{"formula": "hydroxylated α-cristobalite SiO2(101) (single silanols, 4.9 OH/nm²)", "case": "Hf atom (in C8H23HfN4; bonded to 4 N, and to 2 O of the surface) of the adsorbed product of the step O-Hf(NEtMe)3* + Me2NNH2 → O-Hf(NEtMe)2(NHNMe2)* + HNEtMe (earlier: Hf(NEtMe)4 binds at O-H and loses NEtMe as HNEtMe), coverage 0.61 per nm²", "xc": "PBEsol ΔSCF on r2SCAN+rVV10 geometries", "remark": "its lab check passed, but had no case like this; its calibration, in a metal, may not carry over; the product may have lower forms; less sure for a transition metal in a compound", "Hf 4f7/2 binding energy (referenced to the vacuum level of the adsorbate-free surface, calibrated to one measured line) [eV]": 20.46}
{"formula": "amorphous HfO2 with 6.7 F per nm²", "case": "surface Hf atom (bonded to 6 O, and to O of the adsorbate; 3.8 Å below the adsorbate-free surface's top heavy atom) beside reacted MoO2Cl2 (split into ClMoO2 (on Hf and O) and Cl (on Hf)), coverage 0.84 per nm²", "xc": "HSE06 ΔSCF on r2SCAN+rVV10 geometries", "remark": "its lab check passed, but had no case like this; one small patch, and a learned potential made the glass; the surface is metastable, as it has a lower form; its calibration, in a metal, may not carry over; other products may be lower; less sure for a transition metal in a compound", "Hf 4f7/2 binding energy (referenced to the vacuum level of the adsorbate-free surface, calibrated to one measured line) [eV]": 22.11}